Simulation summary

Q: What does r2SCAN+rVV10 give for indium antimonide-IV in Cmcm, orthorhombic?
A: The unscreened plasma energy of free electrons is 6.11 eV, the least unscreened plasma energy over polarisations is 3.63 eV, the lowest plasmon is 13.56 eV, the plasmonic quality −ε1/ε2 at 633 nm is 0.23, the sunlight absorbed by an opaque piece is 29 % and the daylight through a 10 nm film is 10 %.